DFT results

When ScZrB$_{4}$ (P6/mmm, hexagonal) is calculated with DFT-PBEsol, the electronic density of states near the Fermi level (within about 0.2 eV) is 0.240 states/eV per atom. When TiZrNi$_{2}$ (C2/m, monoclinic) (under 2.5 GPa) is calculated with DFT-r2SCAN, the distance from Zr to its farthest first-shell neighbor is 2.681 Å and the relative volume change is -1.591 %. We ran rev-vdW-DF2 on Bi2Se5 (C2/m) and found that its average volume per atom is 29.8 Å3/atom. When Sn2Pb2GeSTe4 (Imm2) (-1% biaxial strain in the (001) plane) is calculated with DFT-r2SCAN, the lattice parameter a is 4.387 Å, the unit-cell edge length b is 21.86 Å, the unit cell dimension c is 6.482 Å, the ρ$_{calc}$ is 6.769 g/cm^3, the mean nearest-neighbor separation is 2.885 Å and the shortest Te nearest-neighbour distance is 3.006 Å. We ran HSE06+D3 on ZrGe2SSe5 (Cm) and found that its calculated E$_{g}$^dir is 1.008 eV. We ran rVV10 on C28H24N2O4S4 (P-1) (at 2 GPa) (remark: doubtful: the cell isn't fully relaxed; without LO-TO splitting) and found that its highest optical phonon frequency at Γ is 3172 cm⁻¹. We ran PET-MAD-S 1.6 (machine-learned potential) on Mg$_{5}$CaAs$_{4}$ (P$\bar{3}$m1, trigonal) (biaxial ε$_{∥}$ = +1%, (0001) plane) and found that its average volume per atom is 22.5 Å3/atom. When GaFePdHf (F$\bar{4}$3m, cubic) is calculated with PBEsol+SOC (remark: not the ground state), the total magnetic moment per atom is 0.24 Bohr magnetons per atom.